crystal, case, theory, remark, work function change upon coating [eV]
Cu(100) (clean surface), "ordered monolayer of the phosphonic acid C2H7O3P (R-PO(OH)2 → RPO3H* + ½ H2, R = ethyl), 3.94 × 10¹⁴ molecules/cm², 1 per cell", BEEF-vdW on rev-vdW-DF2 geometries, this kind of calculation missed its lab check; such changes were mostly too negative, -1.12